Computed values

DFT-PBEsol gives Co3B [Pnma, #62] a net spin moment of 0.84 μ_B/atom. In the lab, it shows a saturation moment per atom of 0.84 μB (printed per 3d atom).